Formula	Symmetry	Case	Method	Remark	Theoretical VBM–CBM gap [eV]	experiment
PbH3F2NOS	P-1	at p = 0.5 GPa	HISS+SOC	-	6.3	-
Ir2AgCuAl2	P4mm	-	DFT (r2SCAN)	-	0.0	-
cubic scandium dodecaboride	-	-	hybrid DFT (HSE06)	-	0.0	ScB12 (phase not stated): band gap = 0 eV (a metal, no gap)
Cd2ScBiO6	R3	-	r2SCAN0	-	3.8	-
tetragonal BaTiO3	P4mm	-	hybrid DFT (HSE06)	-	3.3	band gap = 3.3 eV (n-type)
IrSi2	Fm-3m	-	DFT (LDA)	-	0.0	-
Ba2Ir2Al7Sn	P2/m	-	hybrid DFT (HSE06)	-	0.0	-
SrIn4As2	C2/m	-	hybrid DFT (HSE06)	-	0.0	-
Na4HgP2	R-3m	[0001] axis strained uniaxially by -1.5%	HSE06@PBE	-	1.6	-
CH7B3O	P-1	-	DD-r2SCANH	-	7.9	-
TiSnPtSe6	P312	-	DFT (LDA)	doubtful: it relaxed to a cell whose proportions differ from the given one's by over 8%	0.0	-
Bi2O2ClBr	-	sheet	hybrid DFT (HSE06)	-	3.5	-
RuO4	C2/c	+2% biaxial strain in the (001) plane, other dimensions held	GW (G₀W₀@r2SCAN)	-	5.0	-
Pb2SnSiSb4	I-4	at p = 4.5 GPa	DFT (PBEsol)	-	0.0	-
V3Mn2Al	P4/mmm	-	hybrid DFT (HSE06)	-	0.0	-
Mg2Ge3ZnS6	P2/m	at p = 3 GPa	DFT (r2SCAN)	-	0.0	-
CoAgPtNiAl4	Pmmm	-	vdW-DF-C09	-	0.0	-
Cs3SbF6	R3	-	MS-PBEl	-	4.9	-
Cu2GeO3	Cm	-	HSE12	doubtful	0.6	-
Hf4C3Se	Cmmm	-	vdW-DF-C09	-	0.0	-
CuCdGe2As4	I-4	+2.4% biaxial strain in the (001) plane	hybrid DFT (HSE06)	-	0.0	-
Ca2Co3Au	R-3m	-	hybrid DFT (HSE06)	-	0.0	-
Ir7Sn	Fm-3m	uniaxial strain ∥ [110]: +2.4%, transverse dimensions constant	HSE12	-	0.0	-
copper niobium sulfide	I-42m	same cell size and shape as Cu3NbSe4	M05-2X	-	4.2	-